LDA gives Hf3Rh2AuAl3 in P-62m a near-Fermi-level density of states (DOS, window half-width ≈ 0.2 eV) of 0.318 states/eV per atom.